Calculated properties

| Compound | Space group | Case | Theory | Remark | Result |
|---|---|---|---|---|---|
| Cs2AlGaS4 | C2 | +2.4% biaxial strain in the (001) plane, other dimensions held | PET-OMat-S (machine-learned potential) | - | strain energy 2.878 meV atom⁻¹; mean in-plane stress σ∥ (positive = tensile) 0.543 GPa |
| monoclinic ordered In0.5Ga0.5ClBr | C2/m, no. 12 | +2% biaxial strain in (100), no Poisson relaxation | LDA | - | strain energy 4.879 meV atom⁻¹; mean in-plane stress σ∥ (positive = tensile) 1.489 GPa |
| Lu2CdSe4 | Fd-3m | +1.5% biaxial strain in the (110) plane, other dimensions held | PET-OMat-S (machine-learned potential) | - | strain energy 4.754 meV atom⁻¹; mean in-plane stress σ∥ (positive = tensile) 1.746 GPa |
| cubic perovskite CsCdF3 | Pm-3m | +1% uniaxial strain along [110] | PET-MAD-S 1.6+D3(BJ) (machine-learned potential) | - | strain energy 0.341 meV atom⁻¹; axial stress under uniaxial loading (tensile positive) 0.640 GPa |
| tetragonal NaBa4Bi3O | I4/mcm, no. 140 | uniaxially strained by +1% along [001] | GGA-PBEsol | - | strain energy 0.394 meV atom⁻¹; axial stress under uniaxial loading (tensile positive) 0.383 GPa |
| trigonal LiAg | P3m1, no. 156 | uniaxially strained by +3% along [11-20] | PET-OMat-S (machine-learned potential) | - | strain energy 1.257 meV atom⁻¹; axial stress under uniaxial loading (tensile positive) 0.793 GPa |
| ordered HfSe0.75S1.25 | - | 2D sheet, -2.4% equibiaxial in-plane strain | SevenNet-0 (machine-learned potential) | - | strain energy 10.90 meV atom⁻¹; mean in-plane stress (σxx + σyy)/2 (negative in compression) -1.915 N/m |
| tetragonal SnCSi6 | P-42m, no. 111 | under biaxial strain of -1.5% in the (001) plane | GGA-PBEsol | - | strain energy 4.319 meV atom⁻¹; mean in-plane stress σ∥ (positive = tensile) -2.489 GPa |
| monoclinic Li2Ba2Cd3Sn3 | Cm, no. 8 | under biaxial strain of -2.25% in the (100) plane | GGA-PBEsol | doubtful: the k-mesh, or the interpolation on it, may be too coarse | strain energy 3.558 meV atom⁻¹; mean in-plane stress σ∥ (positive = tensile) -0.686 GPa |
| hexagonal In2SbI | P6_3mc, no. 186 | +2% biaxial strain in (0001), no Poisson relaxation | PET-OMat-S+D3(BJ) (machine-learned potential) | - | strain energy 4.622 meV atom⁻¹; mean in-plane stress σ∥ (positive = tensile) 0.893 GPa |
| rhombohedral ordered Ga0.6Al0.4P0.2As0.8 | R3m, no. 160 | uniaxially strained by +1% along [0001] | MACE-MPA-0+D3(BJ) (machine-learned potential) | - | strain energy 0.879 meV atom⁻¹; axial stress under uniaxial loading (tensile positive) 1.256 GPa |
| Y2ScInN4 | Cm | -0.75% uniaxial strain along [100] | PET-OMAD-S (machine-learned potential) | - | strain energy 0.649 meV atom⁻¹; axial stress under uniaxial loading (tensile positive) -2.095 GPa |
| cubic LiPt7 | Fm-3m, no. 225 | uniaxially strained by +1.6% along [110] | PET-OMat-S (machine-learned potential) | - | strain energy 2.069 meV atom⁻¹; axial stress under uniaxial loading (tensile positive) 2.610 GPa |
| 2H-cuprous aluminate | - | under biaxial strain of +2.4% in the (0001) plane | r²SCAN | - | strain energy 12.48 meV atom⁻¹; mean in-plane stress σ∥ (positive = tensile) 8.031 GPa |
| CuPt-ordered Ga0.5Al0.5As | R3m, no. 160 | uniaxial ε_[0001] = +3%, ε⊥ = 0 | GGA-PBE | - | strain energy 8.400 meV atom⁻¹; axial stress under uniaxial loading (tensile positive) 3.710 GPa |
| TiW | Cmmm | +3.6% uniaxial strain along [001] | PET-MAD-S 1.6 (machine-learned potential) | - | strain energy 9.252 meV atom⁻¹; axial stress under uniaxial loading (tensile positive) 4.880 GPa |